Simulation summary

NiPt₉Zn₂ in P4/mmm / r²SCAN / mean Bader basin volume (Ni) 9.9 Å³ / mean Bader basin volume (Pt) 16.2 Å³ / mean Bader basin volume (Zn) 9.7 Å³
RaSr₃Cl₈ in I4/mmm / r2SCAN+rVV10 / mean Bader basin volume (Ra) 29.3 Å³ / mean Bader basin volume (Sr) 19.0 Å³ / mean Bader basin volume (Cl) 32.4 Å³
NaSrInCl₆ in P3̄1c / r2SCAN+rVV10 / calculated least direct gap 4.13 eV
As₂TeI in R3̄m / HSE / calculated least direct gap 0.25 eV / calculated band gap with spin-orbit coupling 0.17 eV / calculated least direct gap with spin-orbit coupling 0.20 eV